- alpha-Nb3Br8, 2D form, 1L: LDA density of electronic states g(E) within roughly 0.2 eV on either side of the Fermi level 0.506 states/eV per atom
- CdZn2S2Te (Imm2), P substituting for Te, 1 in 5: GGA-PBEsol (remark: doubtful: it relaxed to a cell whose proportions differ from the given one's by over 8%) substitutional energy 0.80 eV
- ZnWO4 (P2/c, #13), gold on the zinc site, 1-in-4 replacement: HISS (remark: doubtful) theoretical maximum gap around the Fermi energy 2.176 eV
- Nb3Au2 (I4/mmm, #139), arsenic on the gold site, 1-in-10 replacement: SCAN (remark: doubtful: it includes the strain energy of another functional's geometry) substitutional energy 0.30 eV